Simulation summary

Crystal  Space group  Theory  Surface energy [J/m2]
(10-11) Nb<sub>4</sub>Mn<sub>4</sub>Fe<sub>9</sub>Os<sub>3</sub>Ge<sub>4</sub> surface  R3, No. 146  r2SCAN+rVV10  2.57